- gaseous BClI, name: chloroiodoboron: PBE0-D3(BJ)//ωB97X-D3(BJ) adiabatic ionization energy 7.12 eV